Al3InP2As2 (space group Cm) was studied in hybrid DFT (HSE06), where its calculated smallest direct gap equals 2.480 eV.
Within DFT-PBEsol, FeLiN(100) surface (space group Pmn21) (film thickness 5.7 Å) is found to have an average nearest-neighbor distance ⟨dNN⟩ of 1.848 Å, a film thickness (nucleus to nucleus) of 4.778 Å and a minimum nearest-neighbour distance of 1.779 Å.